Calculated properties

tetragonal SnAuAg (space group I4mm) / hybrid DFT (HSE06) (remark: doubtful: it includes the strain energy of another functional's geometry) / relative energy vs. the F-43m polymorph 10.67 meV per atom
HfPtGe (space group P-62m) / r2SCAN+SOC (remark: doubtful: it includes the strain energy of another functional's geometry) / relative energy vs. the F-43m polymorph 172.8 meV per atom
ZrAuIn (space group P63mc) / hybrid DFT (HSE06) (remark: doubtful: it includes the strain energy of another functional's geometry) / relative energy vs. the F-43m polymorph 55.21 meV per atom
tetragonal SnInCu (space group P4/nmm) / DFT (PBEsol) (remark: doubtful) / relative energy vs. the F-43m polymorph 4.72 meV per atom